GW (G0W0 from r²SCAN) gives Y₄GaInN₆ [C2/m] a theoretical smallest direct gap of 2.256 eV.

MACE-MPA-0 (machine-learned potential) predicts that InScPt₂Ga₂ [P3̄m1] has a V/N of 17.7 Å3/atom.